DFT results

zinc tungsten oxide (space group P2/c, no. 13), at 20 GPa | DSH | calculated direct gap Eg,dir 5.265 eV
Cs2Cu2ZrTe4 (space group C222), -0.75% biaxial strain in the (001) plane | revM11 | calculated direct gap Eg,dir 6.776 eV
chalcopyrite AISe, +1% biaxial strain in the (110) plane | r²SCAN | calculated direct gap Eg,dir 0.370 eV; vs expt.: unstrained AgInSe2 (I-42d): band gap 1.2 eV
KAlSe2 (space group I4/mcm, no. 140), +2.4% biaxial strain in the (001) plane | HSE | calculated direct gap Eg,dir 3.903 eV | median optical transition energy 7.218 eV | strain energy 4.542 meV per atom | average in-plane stress (σxx + σyy)/2 (tensile > 0) 1.114 GPa
Nb2Os3Sn2 (space group R3m), -3% uniaxial strain along [0001], other dimensions held | rSCAN (remark: doubtful: the gap is so narrow that the bands may be crossed or inverted) | calculated direct gap Eg,dir 0.922 eV
ordered Al0.2In0.4Ga0.4N (space group Immm, no. 71) | GGA-PBEsol | calculated direct gap Eg,dir 1.057 eV
BiAlBr6 (space group R-3, no. 148) | DD-r²SCANH | calculated direct gap Eg,dir 3.945 eV | median optical transition energy 6.413 eV
C22H14N2 (space group P21/c, no. 14), at 2 GPa | optB86b-vdW | calculated direct gap Eg,dir 2.068 eV
GeSb6S10 (space group R-3m, no. 166) | vdW-DF-C09 | calculated direct gap Eg,dir 0.429 eV
Sr2OPo (space group P4/nmm) | HSE | calculated direct gap Eg,dir 2.638 eV
C2H4O2SSe (space group Pc, no. 7), -3% uniaxial strain along [010] | DD-PBE0 | calculated direct gap Eg,dir 6.273 eV
Cd6S5Te (space group R3), at 1.5 GPa | HSE | calculated direct gap Eg,dir 1.966 eV
SnBiSe3 (space group R-3, no. 148), +1.6% biaxial strain in the (0001) plane | HSE06+D3 | calculated direct gap Eg,dir 0.525 eV | strain energy 3.882 meV per atom | average in-plane stress (σxx + σyy)/2 (tensile > 0) 1.297 GPa
caesium hexafluorohafnate (space group Fm-3m, no. 225) | B1WC | calculated direct gap Eg,dir 9.285 eV
C16H8F6O6S2 (space group P-1, no. 2), at 0.5 GPa | LDA | calculated direct gap Eg,dir 1.893 eV
YAlCO (space group R-3m, no. 166), -2.4% uniaxial strain along [11-20] | M11 | calculated direct gap Eg,dir 6.974 eV
orthorhombic caesium lead bromide, +2% uniaxial strain along [001], other dimensions held | HSE | calculated direct gap Eg,dir 3.895 eV
ordered In0.5Ga0.5P (space group P3m1, no. 156) | GGA-PBEsol | calculated direct gap Eg,dir 0.607 eV; vs expt.: In0.5Ga0.5P (alloy, F-43m): band gap 1.98 eV
YZrNO2 (space group I212121, no. 24), at 4 GPa | GGA-PBEsol | calculated direct gap Eg,dir 2.649 eV
Al2Ge2O7 (space group P43212, no. 96) | HSE | calculated direct gap Eg,dir 5.162 eV
Sr4Zr3O10 (space group I4/mmm, no. 139), +3% uniaxial strain along [100] | TM | calculated direct gap Eg,dir 3.485 eV
LiLuNiPb (space group F-43m, no. 216) | PBE0-1/3 | calculated direct gap Eg,dir 1.492 eV
tricalcium divanadate (space group C2/m, no. 12), -2.25% uniaxial strain along [010] | DD-r²SCANH | calculated direct gap Eg,dir 6.301 eV; vs expt.: unstrained Ca3V2O8 (R3c): optical gap 3.5 eV (fundamental absorption boundary, optical absorption)
bismuth triselenide (space group C2/m, no. 12), at 2 GPa | r²SCAN+rVV10 | calculated direct gap Eg,dir 0.488 eV; vs expt.: Bi2Se3 (tetradymite type, R-3m) at ambient pressure: band gap 0.28 eV
lead zirconium oxide (space group Amm2, no. 38), +4.5% shear strain between [100] and [010] | QSGW | calculated direct gap Eg,dir 4.625 eV
K2ZrI4Br2 (space group I4/m, no. 87) | rSCAN | calculated direct gap Eg,dir 2.523 eV
Sn3P4 (space group P-43m, no. 215) | B3LYP | calculated direct gap Eg,dir 1.661 eV
Ag3CuSe2 (space group R32, no. 155) | HSE | calculated direct gap Eg,dir 0.891 eV
carbon diselenide (space group P42/mnm, no. 136), at 2 GPa | HSE | calculated direct gap Eg,dir 2.438 eV
La2Hf2O5Se2 (space group I4/mmm, no. 139), -1.5% biaxial strain in the (001) plane | revTPSS | calculated direct gap Eg,dir 1.753 eV
SnMg2F6 (space group P-62m), +1% uniaxial strain along [0001] | GGA-PBEsol | calculated direct gap Eg,dir 4.149 eV
La2TiN2Se2 (space group I4/mmm, no. 139) | revTPSS | calculated direct gap Eg,dir 0.297 eV